Computed values

crystal; space group; functional; calculated excess of the smallest direct bandgap over the fundamental bandgap at the DD-RSH-CAM level [eV]
InAl3O6; R3; DD-RSH-CAM with spin-orbit coupling; 0.08